{"formula": "electrode reaction [Sb(OH)6]⁻ + 2 H⁺ + 2 e⁻ = [Sb(OH)4]⁻ + 2 H2O in water", "xc": "r2SCAN-D4/SMD//B3LYP-D4 with no outer waters", "remark": "the same calculation in ωB97M-V/SMD missed its lab check; the method's mean absolute error on like measurements is 0.26 V", "standard reduction potential on the SHE scale [V]": 0.25}
{"formula": "one Mo atom on free-standing pristine monolayer 1H-MoS2, at 2% biaxial tension", "case": "where it lands, in a periodic sheet of 81 atoms", "xc": "HSE06+rVV10 on r2SCAN+rVV10 geometries", "highest occupied level relative to vacuum on the atom side [eV]": -5.32, "lowest unoccupied level relative to vacuum on the atom side [eV]": -4.26}
{"formula": "dissociation of adsorbed CH3N(CH3)CH2CN(CH2)CH3 into adsorbed CH3N(CH2)CCH2 and N(CH3)2 on the Si-terminated NiSi2(111) surface", "xc": "r2SCAN+rVV10//rev-vdW-DF2", "remark": "the same calculation in rev-vdW-DF2 missed its lab check", "activation energy from the adsorbed reactant [eV]": 0.67}
{"formula": "amorphous InGaZnO4 quenched at 270 K/ps", "case": "In atom (with a share of the trapped electrons; neighbours O at 2.05, 2.13, 2.26 and 2.32 Å; nearest metal In at 2.76 Å; 2.5 Å from the defect) at interstitial H (charge -1; as a hydroxyl; nearest metals In at 2.5 Å, In at 2.5 Å, In at 2.8 Å, Zn at 2.8 Å and In at 3.0 Å)", "xc": "r2SCAN ΔSCF", "remark": "not checked against measurements; a learned potential made the glass; metals trap two of the electrons, and in HSE06 such forms are almost never as stable as charge +1; without the cell's charged background, about 0.2 eV higher per unit of positive charge", "core-electron binding energy shift ΔCEBE of In 3d from the In mean in the defect-free film [eV]": -0.39}
{"formula": "model native oxide of W: a-WO3, 4.1 OH nm⁻²", "case": "MoO2Cl2 adsorbed on a full inhibitor layer of (dimethylamino)trimethylsilane (bound by SiMe3(NMe2) + H* → SiC3H9* + C2H7N; 2.7 per nm²), 1.46 nm² cell", "xc": "r2SCAN+rVV10", "remark": "not checked against measurements; one patch of a glass that a learned potential made", "molecular adsorption energy (negative if bound) [eV]": -0.43}
{"formula": "Sc-substituted Pbca ZrO2 (antipolar orthorhombic), Sc/(all cations) = 6.25%, compensating O vacancy site fraction = 1.56%", "case": "clamped to the polar phase's (001) plane at +1% biaxial strain, in its own lowest orientation, one quasi-random Zr30Sc2O63 cell", "xc": "LDA", "remark": "not checked against measurements", "shortest pseudocubic lattice parameter [Å]": 4.953, "intermediate pseudocubic lattice constant [Å]": 5.065, "long-axis lattice parameter of the pseudocubic cell [Å]": 5.253}
{"formula": "gaseous BMe(NEt2)", "case": "name: (diethylamido)(methyl)boron", "xc": "ωB97X-D3(BJ)", "Hirshfeld atomic charge of B [e]": 0.06, "Hirshfeld charge of the methyl ligand [e]": -0.07, "diethylamido (NEt2) Hirshfeld group charge [e]": 0.02, "spin population (Hirshfeld) of the boron atom": 0.75, "integrated Hirshfeld spin density on the methyl group": 0.12, "Hirshfeld spin population ρs(NEt₂)": 0.13}
{"formula": "surface reaction Al(CH3CH(CH2)CH3)(acac)(ads) → Al(acac)(ads) + CH3CH(CH2)CH3(ads) on the Al/Ir termination of IrAl(110)", "case": "acac: acetylacetonate", "xc": "harmonic transition-state theory on optB88-vdW//rev-vdW-DF2", "remark": "the same calculation in rev-vdW-DF2 missed its lab check on barriers", "log₁₀ of the forward rate constant kf (s⁻¹) at 200 °C": 4.1, "log₁₀ of the forward rate constant kf (s⁻¹) at 300 °C": 6.0, "log₁₀ of the forward rate constant kf (s⁻¹) at 400 °C": 7.4, "log10 kb (s⁻¹ per site, unit coverages) at 300 °C": 5.3}